First-principles data

- titanium(IV) oxide(B), Pd incorporated on the Ti sublattice (5-fold site), 1 in 12: r2SCAN+rVV10 theoretical largest spacing between adjacent energy levels near the Fermi level 2.312 eV, theoretical electronic gap between occupied and empty levels 2.312 eV; vs measured: TiO2 (TiO2 (B), C2/m): band gap = 3.0 eV (n-type)
- Ti2PtSi2 (P4/mbm), neutral Ti-on-Pt antisite, 30-atom cell, from the pure elements: HSE06 (remark: doubtful: it includes the strain energy of another functional's geometry) defect formation enthalpy ΔHf 1.4 eV
- orthorhombic Sc3SiS2 (Immm), neutral native S interstitial, 30-atom cell, from the pure elements: SOGGA (remark: doubtful: it includes the strain energy of another functional's geometry) defect formation enthalpy ΔHf 0.9 eV
- orthorhombic Cs2Li3GaO4 (Ibam), neutral missing Li atom (site 1 of 2), 40-atom cell, from the pure elements: r2SCAN defect formation enthalpy ΔHf 4.3 eV
- 1T-hafnium(IV) selenide (P-3m1), ultrathin sheet, 1 layer: r2SCAN+D3(BJ) cleavage energy 0.3 J m⁻²
- tetragonal TiRuAgAl(100) (I-4m2), 3.7 Å film: r2SCAN (remark: doubtful) density of electronic states g(E) within roughly 0.2 eV on either side of the Fermi level 0.462 states/eV per atom
- orthorhombic thallic fluoride(010) (Pnma), 3.5 Å film: vdW-DF-cx (remark: doubtful: it includes the strain energy of another functional's geometry) surface formation energy 0.4 J m⁻²
- Sr4SnO6 (R-3c): PBEsol strong-absorption onset (α = 10 μm⁻¹) 4.323 eV, reflectivity R(λ = 589 nm) 12.78 %, refractive index at a wavelength of 589 nm 2.113, optical constant k at λ = 589 nm 0.000, refractive index at a wavelength of 193 nm 2.365, optical constant k at λ = 193 nm 0.537
- orthorhombic Ti5In(010) (Amm2), 8.8 Å film: r2SCAN+D3(BJ) surface formation energy 2.2 J m⁻²
- tetragonal Al2GeS(110) (I-42d), 3.9 Å film: r2SCAN surface formation energy 0.6 J m⁻²
- tetragonal ordered Sr0.5Ca0.5Si2 (I-4m2): PBEsol ΔHf -0.4 eV/atom
- monoclinic YSc4In3N8 (P2/m), C incorporated on the N sublattice (next to 4 In and 2 Sc), 1 in 16: HSE06 (remark: doubtful: the moment doesn't fit the electron count, so bands are partly filled on this k-mesh) theoretical largest spacing between adjacent energy levels near the Fermi level 1.059 eV, theoretical electronic gap between occupied and empty levels 0.000 eV, total spin magnetic moment of the cell 0.751 μB, max. atomic spin moment ms 0.331 μB
- Bi8Te3 (C2/m), Sn substituting for Bi (site 4 of 4), 1 in 24: PET-OMat-S (machine-learned potential) (remark: doubtful: it includes the strain energy of another functional's geometry) energy of substitution 0.2 eV
- LaPd4P2 (P42/mnm): r2SCAN+SOC density of electronic states g(E) within roughly 0.4 eV on either side of the Fermi level 0.581 states/eV per atom
- cubic RuCo2Al(110) (Fm-3m), 4.1 Å film: HSE06 (remark: doubtful: it includes the strain energy of another functional's geometry) surface formation energy 2.3 J m⁻²
- orthorhombic Cd3ZnS2Se2 (Cmm2), P incorporated on the Se sublattice, 1 in 8: optPBE-vdW (remark: doubtful: it includes the strain energy of another functional's geometry) energy of substitution 2.0 eV
- tetragonal CrCuAl2 (P4/mmm), Ti incorporated on the Cr sublattice, 1 in 8: SevenNet-l3i5 (machine-learned potential) (remark: doubtful: it relaxed to a cell whose proportions differ from the given one's by over 8%) energy of substitution -0.6 eV
- orthorhombic Sr2MgAu4In3 (C222), Li incorporated on the Au sublattice (site 1 of 3), 1 in 12: vdW-DF-C09 density of electronic states g(E) within roughly 0.4 eV on either side of the Fermi level 0.499 states/eV per atom
- tetragonal MgCo5Ga4 (P4/mmm): MACE-MPA-0 (machine-learned potential) ΔHf -0.2 eV/atom
- tetragonal Co3Pt4Ni (I4/mmm): EAM (force field) stiffness matrix element C44 94.05 GPa, Hill-averaged Poisson ratio 0.373, longitudinal sound speed in the polycrystalline material 4.370 km/s, polycrystalline shear wave velocity 1.964 km/s, Debye temperature from elastic wave velocities 281.9 K
- cubic MnNi3Se4 (P-43m), As incorporated on the Se sublattice, 1 in 16: optB86b-vdW (remark: doubtful: the average over energy may be far from the value at the Fermi level itself, and can even change the other way) density of electronic states g(E) within roughly 0.4 eV on either side of the Fermi level 0.670 states/eV per atom
- tetragonal MgScNO (P4/mmm), neutral missing O atom, 32-atom cell: PBEsol theoretical largest spacing between adjacent energy levels near the Fermi level 0.268 eV, theoretical electronic gap between occupied and empty levels 0.000 eV
- orthorhombic plumbic oxide(100) (Pnma), 12.2 Å film: PBEsol theoretical band gap 0.0 eV; vs measured: bulk PbO2 (β, P42/mnm): optical gap = 1.7 eV
- K2NaFeO3 (Cmme), As substituting for O (next to 1 Fe), 1 in 12: HSE06 a-axis lattice constant 6.246 angstrom, unit-cell parameter b 11.21 angstrom, c lattice constant 6.995 angstrom, mean dopant–nearest-neighbour distance 2.381 angstrom, per-atom volume change ΔV/V0 6.879 %